According to SG4, a neutral S monovacancy (V_S) (6-fold site) in a sheet of CaBi₂S₄ (supercell of 28 atoms) (remark: doubtful) has an electron affinity of 5.01 eV.

According to HSE06, orthorhombic CsLiCu₂Br₄ (0 0 1) in I222, #23 (film thickness 13.5 Å) has an electron affinity of 2.50 eV.

According to r²SCAN, monoclinic Mg₂AgInS₄ (0 1 0) in Cm, #8 (film thickness 8.1 Å) has an electron affinity of 3.98 eV.

At the PBEsol level, monoclinic Mg₂HgSe₃ (0 1 0) in Cc, #9 (film thickness 6.4 Å) shows an electron affinity of 4.03 eV.

At the LDA level, a 2D sheet of trigonal Nb₃SBr₇ in P3m1, #156 (1L) (remark: doubtful) shows an electron affinity of 5.33 eV.

According to SCAN+rVV10, rhombohedral HgZnO₂ (112̄0) in R3̄m, #166 (film thickness 9.6 Å) has an electron affinity of 4.46 eV.

At the sX-LDA level, a 2D sheet of Pt₂STe₃ shows an electron affinity of 4.62 eV.

At the r²SCAN level, the (100) surface of SnGe4C in I-4m2 (3.8 Å film, hydrogen-capped) shows an electron affinity of 3.90 eV.

According to r²SCAN+rVV10, a neutral Zr monovacancy (V_Zr) (next to 4 S and 2 Se) in a sheet of Zr₃S₂Se₄ (supercell of 27 atoms) (remark: doubtful) has an electron affinity of 4.78 eV.

According to TASK, orthorhombic Rb₂CdO₂ (0 1 0) in Pbcn, #60 (film thickness 9.5 Å) has an electron affinity of 0.35 eV.

According to HSE06, a 2D sheet of rhombohedral CoI₃ in R3̄, #148 (2-layer-thick film) has an electron affinity of 4.26 eV.

According to HISS, tetragonal RbMgBi (1 0 0) in P4/nmm, #129 (film thickness 9.9 Å) has an electron affinity of 2.52 eV.

At the HSE06+D3 level, a 2D sheet of trigonal SnP₂O₆F₂ in P3̄, #147 (1L) shows an electron affinity of 3.11 eV.

At the HSE06 level, CaAl2Si2-type BaMg₂As₂ (112̄0) in P3̄m1, #164 (film thickness 8.9 Å) shows an electron affinity of 2.51 eV.

At the r²SCAN level, rhombohedral CdHg₃S₂Te₂ (112̄0) in R3m, #160 (film thickness 4.4 Å) shows an electron affinity of 3.90 eV.

According to HSE06, trigonal Ba₂CdZnO₂S₂ (112̄0) in P3m1, #156 (film thickness 6.1 Å) has an electron affinity of 1.94 eV.

According to PBEsol, the (100) surface of Ga4AlN3P2 in C2 (11.5 Å film) has an electron affinity of 4.84 eV.

According to WC, orthorhombic CsNa₂F₃ (0 1 0) in Immm, #71 (film thickness 4.6 Å) has an electron affinity of 1.04 eV.

At the r²SCAN level, the (11-20) surface of LiLuTe2 in R-3m (10.5 Å film) shows an electron affinity of 3.58 eV.

At the PBEsol level, the (100) surface of Pb3Sn2SSe4 in I4/mmm (8.5 Å film) shows an electron affinity of 3.70 eV.

According to r²SCAN, monoclinic Ga₃Al₂As₄Sb (0 1 0) in Cm, #8 (film thickness 6.1 Å) has an electron affinity of 4.83 eV.

At the PBEsol level, tetragonal Sr₂MgZnBi₄ (1 0 0) in I4̄m2, #119 (film thickness 4.5 Å) shows an electron affinity of 3.68 eV.

At the LDA level, the (100) surface of NaZnAsO4 in I-4 (12.8 Å film) shows an electron affinity of 4.48 eV.

At the PBEsol level, hexagonal Ca₃SeC₃ (112̄0) in P6̄m2, #187 (film thickness 10.1 Å) shows an electron affinity of 2.68 eV.

According to HSE06, the (010) surface of MgHg2S3 in Imm2 (12.3 Å film) has an electron affinity of 4.60 eV.

According to HISS, an O atom occupying a F lattice site (O_F) (site 2 of 6) in a sheet of ZnBi₂F₁₂ (x_O = 2.78%) has an electron affinity of 7.18 eV.

According to PBEsol, monoclinic Ga₄AlAsSb₄ (0 1 0) in Cm, #8 (film thickness 8.5 Å) has an electron affinity of 4.04 eV.

According to r²SCAN, the (100) surface of K2NaScF6 in I4/m (8.9 Å film) has an electron affinity of 1.53 eV.

At the SG4 level, the (001) surface of CaMgS2 in Cmcm (10.9 Å film) shows an electron affinity of 1.93 eV.

At the HISS level, the (11-20) surface of KIrF6 in R-3m (7.6 Å film) shows an electron affinity of 6.63 eV.

At the HISS level, monoclinic BaPdO₃ (0 1 0) in C2/m, #12 (film thickness 8.4 Å) shows an electron affinity of 3.46 eV.

At the r²SCAN level, rhombohedral Cs₅AuAs₂ (112̄0) in R3̄m, #166 (film thickness 6.1 Å) shows an electron affinity of 1.08 eV.